Calculated properties

Calculations on Ba2In2O5 in Ima2 ((001) in-plane biaxial strain of +1%) with DFT-PBEsol (remark: doubtful) yield a directional harmonic mean hole mass ⟨1/m_h*⟩⁻¹ of 0.720 mₑ.